When an ultrathin sheet of Sb2Te3 (antimony telluride) is calculated with PBEsol, the ionisation energy is 4.95 eV.
When Al2CS (P3m1) (-0.8% biaxial strain in the (11-20) plane) is calculated with PBEsol, the average electron effective mass is 0.37 mₑ.
When As2 Nb1 O6 (#61) is calculated with PBEsol, the V/N is 13.3 Å³/atom.
We ran MACE-MPA-0 (machine-learned potential) on an ultrathin sheet of Cd1 Cl4 Zn1 (+2.4% in-plane biaxial strain) and found that its elastic strain energy is 6.151 meV/atom and its average in-plane stress (tensile positive) is 0.935 N/m.
We ran r2SCAN on Al3 Ga1 O6 (#8) (remark: doubtful: it includes the strain energy of another functional's geometry) and found that its formation energy is -3.02 eV per atom.
We ran GLLB-SC on tetragonal barium peroxide and found that its calculated band gap is 5.56 eV.
When Al2 Pb1 (#139) is calculated with r2SCAN, the V/N is 22.0 Å³/atom.
We ran PBE on Ca2 F1 Sb1 (#166) and found that its V/N is 25.3 Å³/atom.
When Cl2 Cs1 Cu1 (#63) is calculated with PBE, the density is 3.892 g cm⁻³, the mean NN distance is 2.593 Å, the lattice constant a is 4.146 Å, the lattice parameter b is 18.33 Å, the c-axis length is 6.002 Å and the Cu-site bond length averaged over the 5 nearest neighbours is 2.644 Å.
We ran LDA on InB3N3P (Pmm2) and found that its calculated band gap is 0.15 eV.
We ran PET-OMAD-S (machine-learned potential) on Ta2CSi (R-3m) and found that its V/N is 13.7 Å³/atom.
When Al1 Ba1 Ge1 (#187) is calculated with LDA, the mean density of states in a window of roughly ±0.2 eV centred on EF is 0.577 states/eV per atom and the average vF is 4.223 10⁵ m/s.
When Br3 Cs1 Tl1 (#221) is calculated with PBE+D3(BJ), the V/N is 38.8 Å³/atom.
We ran MACE-MPA-0 (machine-learned potential) on Mg3BIn (Pm-3m) and found that its V/N is 19.4 Å³/atom.
We ran PBE on MgS (magnesium sulfide) (#186) ([1-100] axis strained uniaxially by -0.5%) and found that its lattice constant a is 4.020 Å, its c-axis length is 19.67 Å, its density is 2.033 g cm⁻³, its mean NN distance is 2.461 Å, its distance from sulfur to the closest atom in its first coordination shell is 2.459 Å and its longest S bond length in the first coordination shell is 2.469 Å. Experiment gives unstrained MgS (cubic, Fm-3m) a density of 2.68 g/cm³ (298 K).
When C1 N2 Ti3 (#12) is calculated with optB88-vdW, the V/N is 9.8 Å³/atom.
We ran PBE on Cu1 Rh1 (#51) ([010] axis strained uniaxially by +1.2%) and found that its lattice constant a is 4.330 Å, its lattice parameter b is 2.718 Å, its c-axis length is 4.528 Å, its density is 10.38 g cm⁻³, its mean NN distance is 2.608 Å and its distance from copper to the closest atom in its first coordination shell is 2.600 Å.
When C2 In1 Nb1 (#186) is calculated with PBEsol, the lowest zone-center optical phonon frequency (negative if imaginary) is 53.84 cm^-1.
When TaNbN2 (C2/m) (+3% biaxial strain in the (001) plane) is calculated with rSCAN, the mean density of states in a window of roughly ±0.2 eV centred on EF is 0.164 states/eV per atom.
When wurtzite copper(I) chloride (+1% (0001) biaxial strain) is calculated with B3LYP, the calculated band gap is 2.02 eV. Measurements on unstrained CuCl (zincblende, F-43m) find a band gap of 3.4 eV.
When O6 Pb1 Ru1 Sr2 (#123) is calculated with LDA (remark: doubtful: the run may have ended in a false, metastable or unconverged electronic or spin state), the net magnetization is 0.00 Bohr magnetons per atom.
When Ni1 Ru3 (#47) (biaxially strained by +2% in the (001) plane, cell otherwise fixed) is calculated with PBEsol, the mean density of states in a window of roughly ±0.2 eV centred on EF is 1.257 states/eV per atom, the average vF is 3.671 10⁵ m/s, the elastic strain energy is 21.23 meV/atom and the mean in-plane stress σ∥ (positive = tensile) is 13.28 GPa.
When wurtzite SiGe is calculated with r²SCAN+rVV10, the incompressibility is 86 GPa.
We ran PBE on Au1 In2 Sb2 (#164) (under 1 GPa pressure) (remark: doubtful: the cells may differ in a second way, such as a distortion that only some of them made, so their differences needn't come from the stated change) and found that its lattice constant a is 3.345 Å, its c-axis length is 25.94 Å, its density is 8.855 g cm⁻³, its mean NN distance is 3.150 Å and its dilatation ΔV/V is -2.468 %.